Calculations on Zr3TiO8 in I-42m with HSE06 yield a static relative permittivity of 37.0.
With r2SCAN+rVV10, we obtain for InGeSiP in Pmm2 a static relative permittivity of 13.4.